First-principles data

Formula  Theory  Result
substitutional As on Si site 7 (1 Ti and 3 Si neighbours) in plane 1 of the a-Ti<sub>0.50</sub>Si<sub>0.50</sub>/Si contact (wide sample 5)  HSE06+SOC  ΔE<sub>seg</sub> (bulk reference) -0.7 eV; shift in the Schottky barrier for electrons -0.085 eV
2-fold supercell of the copper Σ3(111) grain boundary containing interstitial carbon at position 3  r²SCAN  average segregation energy per defect 0.16 eV; boundary energy γ 0.27 J m⁻²; grain-boundary free volume 0.541 Å; GB resistance-area product (RA) 0.616 fΩ m²